Simulation summary

- hexagonal HfRh$_{6}$SiP$_{3}$ (No. 174), carbon-on-phosphorus substitution (CP), dopant: C, 16.7%: LDA average DOS within approximately ±0.4 eV of the Fermi level 0.460 states/eV per atom
- rhombohedral ScRu$_{2}$RhGa$_{4}$ (No. 166), tin-on-gallium substitution (SnGa) (next to 6 Ga, 1 Rh, 4 Ru and 3 Sc), 1 in every 16 substituted: WC average DOS within approximately ±0.4 eV of the Fermi level 0.376 states/eV per atom
- tetragonal Cu$_{2}$In$_{3}$Ga (No. 115), neutral oxygen interstitial defect ($\mathrm{O_{i}}$), cell size N$_{atoms}$ = 24: HSE06 average DOS within approximately ±0.4 eV of the Fermi level 0.275 states/eV per atom
- WPt6Zn (P4/mmm), neutral Zn vacancy, 32-atom cell: vdW-DF2 average DOS within approximately ±0.4 eV of the Fermi level 0.730 states/eV per atom
- monoclinic Y$_{4}$AsP$_{2}$Se (No. 10): HSE06 average DOS within approximately ±0.4 eV of the Fermi level 0.199 states/eV per atom
- rutile-type ruthenium dioxide, silicon-on-oxygen substitution (SiO), 1 in every 16 substituted: r2SCAN average DOS within approximately ±0.4 eV of the Fermi level 0.626 states/eV per atom
- B2 TiCo, chromium-on-titanium substitution (CrTi), 1 in every 16 substituted: r2SCAN+rVV10 average DOS within approximately ±0.4 eV of the Fermi level 0.573 states/eV per atom, spin polarization around the Fermi energy 63.98 %, net μ$_{spin}$ per cell 16.56 μB, largest local magnetic moment (spin contribution) 2.904 μB
- rhombohedral YZrPSe (No. 160), neutral selenium interstitial ($\mathrm{Se_{i}}$), cell size N$_{atoms}$ = 28: PBEsol average DOS within approximately ±0.4 eV of the Fermi level 0.347 states/eV per atom